First-principles data

Cl diffusion along the Cu Σ5(001) twist GB (fcc) by DFT (r2SCAN) (remark: this method missed its lab check) => relative stability of substitutional Cl (energy above the lowest-energy Cl state there) 0.04 eV, relative energy of the substitutional Cl–vacancy pair on Cu sites, referenced to the most stable Cl state there 0.00 eV, energy of the Cl interstitial/interstitialcy relative to the lowest-energy Cl configuration there 0.62 eV